Calculated properties

When a Ga atom (bonded to 4 O; 2.81 Å from the defect) at interstitial H (charge -1; as H on metal; nearest metals Ga at 1.6 Å, Ga at 2.0 Å, Ga at 2.8 Å, Zn at 3.3 Å and In at 3.4 Å) in amorphous InGaZnO4 of low density (4.75 g/cm³) is calculated with r²SCAN (remark: not checked against measurements; a learned potential made the glass; usually not the lowest form at this charge; without the cell's charged background, about 0.2 eV higher per unit of positive charge; with the core hole its sign may differ), the Ga 1s XPS binding energy shift (initial-state approximation) referenced to the mean of all Ga sites in the defect-free film is 0.09 eV and the initial-state Ga 1s core-level binding energy shift relative to the same atom in the defect-free structure is -0.02 eV.